{"formula": "YCdNS", "sg": "R-3m", "xc": "r²SCAN+D3(BJ)", "direction-averaged hole mass mh (harmonic mean) [m0]": 0.407}
{"formula": "Ba2Te2SeS", "sg": "P1, no. 1", "xc": "optB88-vdW", "remark": "doubtful: the k-mesh, or the interpolation on it, may be too coarse", "direction-averaged hole mass mh (harmonic mean) [m0]": 1.284, "mixing energy relative to Ba2Se3S and Ba2Te3S in the P1 structure [meV per atom]": -3.282}
{"formula": "La2TaNbS8", "sg": "C2, no. 5", "xc": "DFT-HSE06", "direction-averaged hole mass mh (harmonic mean) [m0]": 0.463}
{"formula": "NaLiSn2I6", "sg": "R3, no. 146", "xc": "MS0", "direction-averaged hole mass mh (harmonic mean) [m0]": 0.348}
{"formula": "RbTaSBr4", "sg": "C2, no. 5", "xc": "optB88-vdW", "remark": "doubtful", "direction-averaged hole mass mh (harmonic mean) [m0]": 1.779}
{"formula": "Mg2SeCl2", "sg": "P-3m1, no. 164", "xc": "DFT (LDA)", "direction-averaged hole mass mh (harmonic mean) [m0]": 0.479}
{"formula": "Al5P2AsBi2", "sg": "C2, no. 5", "xc": "DFT-r2SCAN", "direction-averaged hole mass mh (harmonic mean) [m0]": 0.277}
{"formula": "RbKAgP", "sg": "P21/m, no. 11", "xc": "N12", "remark": "doubtful", "direction-averaged hole mass mh (harmonic mean) [m0]": 2.518}
{"formula": "Te4Sb3AsI4", "sg": "Cm, no. 8", "xc": "HSE06+D3(BJ)", "direction-averaged hole mass mh (harmonic mean) [m0]": 0.405, "highest phonon frequency at q = 0 for the cell used in the calculation [1/cm]": 205.3, "mixing energy relative to TeAsI and TeSbI in the P21/m structure [meV per atom]": 3.095}
{"formula": "YScInGaN4", "sg": "Pm", "xc": "r²SCAN+D3(BJ)", "direction-averaged hole mass mh (harmonic mean) [m0]": 1.186, "highest phonon frequency at q = 0 for the cell used in the calculation [1/cm]": 644.0, "mixing energy relative to Sc2InGaN4 and Y2InGaN4 in the Amm2 structure [meV per atom]": 14.26}
{"formula": "Fr6Se2IBr", "sg": "P-6m2, no. 187", "xc": "DFT-r2SCAN", "remark": "doubtful", "direction-averaged hole mass mh (harmonic mean) [m0]": 3.873}
{"formula": "Ca4TaNbN6", "sg": "C2, no. 5", "xc": "optB88-vdW", "direction-averaged hole mass mh (harmonic mean) [m0]": 0.636}